Task: estimate the r2SCAN on HSE06 geometries result for a P(In) center in zinc blende InP [F-43m, No. 216] (charge +1, spin 1/2, about C3v symmetry, nucleus: P with 3 In at 2.56 to 2.57 Å and 1 P at 2.61 Å, with the most spin) (remark: its structure isn't quite that of the measured centre; the isotropic part lacks core polarization).
Answer: A_iso(³¹P) 743 MHz and dipolar ³¹P hyperfine coupling T (A∥ = A_iso + 2T) 101 MHz

Q: What does r2SCAN on HSE06 geometries give for a N(P)-V(Ga) pair in zinc blende GaP [F-43m, No. 216] (charge -2, spin 1/2, about C1 symmetry, nucleus: P with 4 Ga at 2.36 to 2.38 Å, 3.94 Å from the atom with the most spin) (remark: the isotropic part lacks core polarization)?
A: The A_iso(³¹P) is 26.4 MHz and the dipolar ³¹P hyperfine coupling T (A∥ = A_iso + 2T) is 10.9 MHz.